First-principles data

Co_Al substitutional defect at the coincidence interface between Al3Sc(111) and O-terminated SiO2(0001) (α-quartz), areal solute density 1/0.87 nm⁻², commensurate 3:4 surface cells, θ = 30°, ε(SiO2) = 1.7%, 1.7% by PBEsol (remark: not checked against measurements; an idealized interface, with no sites tried inside the SiO2; the partner has distorted; a lower structure may exist; the solute relaxes over 1 Å off that site) => segregation energy from a substitutional site in bulk Al3Sc (negative if bound) (most stable site) -1.06 eV
ABC-type thermal ALD of Ru on Ru(0001) (A = RuH2(PF3)4, B = CH3CH2I, C = H2), doses: 10 Pa for 2 s then 100 Pa for 10 s then 100 Pa for 10 s, with 5 s purges by a mean-field microkinetic model on rev-vdW-DF2 (worse than guessing on published processes) (remark: this model missed its lab check; no growth of Ru, with solid C favoured; that may be false, as this functional puts deposition too far uphill) => net Ru growth per cycle (100 °C) 0.13 atoms/nm²
amorphous multicomponent oxide with In, Ga and Zn cations in a mole ratio of 1:1:4, O atom (bonded to 1 Ga and 3 Zn at 1.80 to 2.36 Å), quenched sample no. 1, free of defects by HSE06 on r2SCAN geometries (remark: such values missed their lab check; a learned potential made the glass) => quadrupole coupling C_Q of ¹⁷O -3.69 MHz
PZT 50/50 (Pb2ZrTiO6) (space group R3m), substitutional Y on the Ti site (YTi) by HSE06 (remark: this charge state isn't settled) => distance from the Y atom to its nearest neighbour, O (charge 0) 2.16 Å, displacement of the Y atom from the lattice site (charge 0) 0.09 Å, distance from the Y atom to its nearest neighbour, O (charge -1) 2.14 Å, displacement of the Y atom from the lattice site (charge -1) 0.04 Å
La-doped wurtzite AlN with La on 8.33% of cation sites, fully relaxed, single Al44La4N48 SQS by LDA (remark: not checked against measurements) => lattice constant a 3.162 Å, lattice constant c 5.038 Å
gaseous Sn(guan)2, guan: N,N'-diisopropyl-2-dimethylamidoguanidinato by ωB97M-V//PBE0-D3(BJ) => ground-state spin multiplicity 1
4H-silicon carbide, vacant Si site paired with substitutional Cl on the C site (VSi–ClC), 4H polytype, charge +1, spin 1, on the hexagonal site of Si and the quasi-cubic site of C, about Cs symmetry, nucleus: Si with 4 C at 1.83 to 1.91 Å, 3.18 Å from the atom with the most spin, mean of 2 alike by PBEsol on HSE06 geometries => net spin on the atom (in its Voronoi cell) 0.009 electrons
splitting of a free SiH2F molecule into neutral SiHF and H fragments by PBE0-D3(BJ)//ωB97X-D3(BJ) (remark: not checked against measurements) => bond dissociation energy at 0 K 2.55 eV
amorphous InGaZnO4 (a-InGaZnO4), Zn atom (bonded to 4 O; 2.99 Å from the defect) at interstitial H (charge -1; as a hydroxyl; nearest metals Zn at 2.4 Å, Zn at 2.4 Å, Zn at 2.4 Å, Zn at 2.9 Å and Zn at 3.0 Å) by LAK on r2SCAN geometries (remark: such values missed their lab check; a learned potential made the glass; metals trap two of the electrons, and in HSE06 such forms are almost never as stable as charge +1; includes a lasting rearrangement of the glass) => quadrupole coupling C_Q of ⁶⁷Zn 25.9 MHz
Pca2_1 Hf0.5Zr0.5O2 (101) slab in vacuum (4 cation layers), spontaneous polarization along c, Hf and Zr on alternating atomic planes, 1 F⁻ per 37 Å² added at the positive surface with an equal number of O exchanged for F at the negative one by LDA on r2SCAN+rVV10 geometries (remark: not checked against measurements) => surface energy (mean of both faces, relative to the crystal and free HF and H2O at 0 K) 1.17 J/m2, energy relative to the bulk monoclinic (P21/c) phase and free HF and H2O at 0 K 716.4 meV per cation, energy of the crystal that it was cut from relative to the bulk monoclinic (P21/c) phase 43.3 meV per cation, energy change from the bare film (per pair of charges put on the faces, taking up HF and giving off H2O, negative if favorable) -3.420 eV, vacuum level at the polarization's positive face minus that at its negative face -0.87 eV
organosilicate glass (SiCOH) with CH3/Si = 1/3 (Si30C10O55H30 model), one N2 molecule by rev-vdW-DF2 on r2SCAN+rVV10 geometries (remark: not checked against measurements; the glass is a bond-switching model; in some cells what the saddle joins is unconfirmed, or the top is approximate, as no saddle converged, or the barrier is only a lower bound for its path) => barrier to permeation (highest point of the easiest path through the glass, relative to the free gas, median over 5 cells) 0.49 eV
dimer-reconstructed Si(100)-(2×1) surface with each dimer atom capped by one Cl, etch step (*Si)SiCl3 + HCl(g) → *SiH + SiCl4(g) (HCl breaking the last Si-Si back bond; once the site has reacted with 2 Cl2; Ge in place of one of the site's Si neighbours), simulation cell with a 1.18 nm² cross-section parallel to the surface by r2SCAN+rVV10 (remark: this method missed its lab check on barriers; a barrierless path may exist; a higher saddle may lie on the way; a lower path may exist; includes the strain of a crowded layer; other bonds change too; the saddle covers only a later part of the step) => activation barrier (from the start of the path) 1.35 eV, transition-state energy (relative to the separated reactants) -0.08 eV